Calculated properties

* CrP (chromium(III) phosphide) [P-6m2]: DFT (r2SCAN) bulk modulus 210 GPa
* NiAuF [Cmc2₁]: hybrid DFT (HSE06) calculated band-gap energy 0.00 eV